DFT results

crystal; method; calculated smallest valence-to-conduction band separation at the same k-point [eV]; crystal density [g/cm³]; signed distance to the hull of all other phases (positive above) [meV per atom]; experiment
O'3-NaNiO2; HSE06; 2.66; 4.82; -35; density = 4.72 g/cm³ (monoclinic low-temperature form)